Simulation summary

Q: What does HSE06-D3(BJ)//r2SCAN+rVV10 give for tricarbonyl(2,3-dimethylbutadiene)ruthenium adsorbed on OH-terminated amorphous HfO2 (6.7 OH nm⁻²) (1.19 nm² supercell) (remark: not checked against measurements; one patch of a glass that a learned potential made)?
A: The energy of molecular adsorption, with negative values meaning bound is -1.31 eV.

Q: What does r²SCAN give for Ag at the Σ3 (112)[1-10] symmetric tilt grain boundary of bcc Mo (replacing Mo at the most open boundary site, coverage of one solute atom per 0.73 nm²) (remark: this method missed its lab check)?
A: The ΔE_seg (bulk Mo substitutional reference, negative = exothermic segregation) is -0.30 eV.

Q: What does CCSD(T)//ωB97X-D3(BJ) give for the gas-phase reaction HN(CH3)2 + Si(OCH3)(OSiH3)3 → Si(OH)(OSiH3)3 + N(CH3)3 (second reactant: a molecular model of a methoxy group; surface modeled: silica) (remark: not checked against measurements)?
A: The reaction enthalpy ΔHr (298 K) is -43.2 kJ mol⁻¹.

Q: What does a mean-field microkinetic model on r2SCAN+rVV10//rev-vdW-DF2 (worse than guessing on published processes) give for thermal ALD of RuSi on Ru/Si-terminated CsCl-type RuSi(110) from Ru3(CO)12, then SiH3Cl (doses: 10 Pa for 2 s then 100 Pa for 10 s, with 5 s purges) (remark: this model missed its lab check; growth from the precursor alone may be false; the model has no sink for the precursor's carbon, so any that stays limits growth; saturation is unsure, as dense layers rebuild the surface; unlimited, CVD-like growth from an endless supply of gas, off the film's composition, with solid C favoured)?
A: The net Ru deposition per ALD cycle at 200 °C is 110 atoms/nm², the net Si deposition per ALD cycle at 200 °C is 0.00 atoms/nm², the net Ru deposition per ALD cycle at 300 °C is 17000 atoms/nm², the net Si deposition per ALD cycle at 300 °C is 0.00 atoms/nm², the net Ru deposition per ALD cycle at 400 °C is 220000 atoms/nm² and the net Si deposition per ALD cycle at 400 °C is 8.8 atoms/nm².

Q: What does r2SCAN + Boltzmann transport give for Al/Nb-terminated A15 Nb3Al(100) with a flat, clean surface (primitive in-plane cell) (remark: this method missed its lab check on pure metals)?
A: The 1 − p, with p the Fuchs specularity parameter (0 for specular reflection) is 0.391, the Δρ·d per surface, thick-film limit, averaged over current directions is 4.61 μΩ cm nm, the product of film thickness and extra resistivity from each surface of a thick film, along the less resistive of two surface axes at right angles is 4.50 μΩ cm nm, the added resistivity times thickness per surface of a thick film, current along the more resistive of two perpendicular surface axes is 4.73 μΩ cm nm, the diffuse fraction (1 − p) for the unrelaxed atomic positions, 0 for mirror-like reflection is 0.426 and the Δρ·d per surface, thick-film limit, p = 0 is 11.79 μΩ cm nm.

Task: estimate the r²SCAN result for an ordinary Si-O bond in the near-interface region of a-SiO2 on a-InGaZnO4, model 2 (2.1 Å into the amorphous SiO2 from interface 1, total charge 0, reaction: Si-O + H2 → Si-H + H-O) (remark: one path at one site in one model; may include a change elsewhere in the stack; the reactants have a lower arrangement; not checked against measurements).
Answer: energy of the initial state with respect to the neutral site plus free H2 0.15 eV

Q: What does HSE06-D3(BJ)//r2SCAN+rVV10 with a CCSD(T) cluster correction give for the etch step (*Si)2(*SiF)Si• + IF5(g) → (*Si)2(*SiF)SiF + IF4(g) (the dangling bond taking F from IF5) on Si(100)-(2×1):F with one F on each dimer atom (1.18 nm² surface cell) (remark: not checked against measurements)?
A: The adsorption energy E_ads prior to reaction, with negative values for exothermic adsorption is -0.49 eV, the ΔE (separated reactants → separated products) is -1.60 eV, the reaction energy before product desorption, relative to the separated reactants is -2.05 eV and the desorption energy of the volatile product is 0.45 eV.

Q: What does ωB97M-V/SMD//B3LYP-D4 give for the aqueous cleavage of the Si-N bond of Si(NHSiH3)(NH2)2-NH2 (a cluster model of silicon nitride) by OH⁻ (3 further explicit waters, etchant at 1 mol/L, associative path) (remark: this method missed its lab check)?
A: The electronic energy of the product complex relative to the isolated reactants is -107.8 kJ mol⁻¹.